formula, space group, theory, result
ThCr2Si2-type SrCo2P2, I4/mmm, GGA-PBE, magnetic moment 0.16 μB per atom
bct Sn, I4/mmm, DFT-LDA, "density of states within about 0.4 eV of the Fermi level 0.545 states/eV per atom; Drude plasma energy (mean over directions) 10.66 eV; Drude plasma energy (in the basal plane) 10.78 eV; Drude plasma energy (along c) 10.43 eV; resistivity times mean free path, ρλ (mean over directions) 6.510 10⁻¹⁶ Ω m²; resistivity times mean free path, ρλ (in the basal plane) 6.334 10⁻¹⁶ Ω m²"